Computed values

[EAM (force field)] Mo2WTa [Fm-3m] (remark: without LO-TO splitting): highest Γ-point phonon frequency = 241 cm^-1